First-principles data

We ran HSE06 on r2SCAN geometries on MgZnO2 (Pmc21) with 12.5% of the Zn sites occupied by Al (2.6×10²¹ cm⁻³) (atomically ordered alloy, neutral dopants on a regular lattice, r2SCAN cell of the dopant-free crystal, SOC off) (remark: not checked against measurements) and found that its doping shift ΔE_v of the lowest-energy component of the split VB edge is -0.513 eV, its Bloch spectral weight of the lowest level of the split VBM is 11 %, its doping shift ΔE_v of the second-lowest-energy component of the split VB edge is -0.061 eV and its spectral weight of the second-lowest sublevel of the split valence band edge is 72 %.